Simulation summary

Formula, Case, Method, Remark, "log₁₀(r(oxidised W)/r(SiO2)), T = 150 °C", "log₁₀(r(oxidised W)/r(SiO2)), T = 250 °C", "log₁₀(r(oxidised W)/r(SiO2)), T = 350 °C"
amorphous WO3 with 4.1 OH per nm² (a model of tungsten's native oxide) versus amorphous SiO2 with 4.1 OH per nm², "initial uptake of trichloro(cyclopentadienyl)hafnium with no inhibitor, precursor at 10 Pa", transition-state theory on optB88-vdW//r²SCAN+rVV10 (no better than guessing on published processes), "r2SCAN+rVV10 missed its lab check on sticking probabilities; first steps on ideal surfaces, not a film's selectivity; one patch of a glass that a learned potential made; the slab has a lower form; this approach missed its lab check on selectivity; uptake on SiO2 may be too low", 0.1, 0.3, 0.2